Calculated properties

r2SCAN on r2SCAN+rVV10 geometries run on am-HfO2 with a surface OH concentration of 6.7 per nm², surface Hf atom (bonded to 6 O, and to Cl of the adsorbate; 3.2 Å below the adsorbate-free surface's top heavy atom) beside intact adsorbed TiCl4, adsorbed at an areal density of 0.84/nm² (remark: one small patch, and a learned potential made the glass; a bond of the surface opens) finished: Q_Bader of Hf (ground state) = 2.66 e, Bader charge on Hf in the core-hole state, including the charge of the hole = 2.79 e